Calculated properties

formula  symmetry  theory  formation energy [eV per atom]
tetragonal Mo5Re3 intermetallic  P-4m2, No. 115  DFT-r2SCAN  0.0
rhombohedral rubidium strontium chromium oxide (Rb2SrCr2O8)  R-3m, No. 166  DFT-r2SCAN  -2.3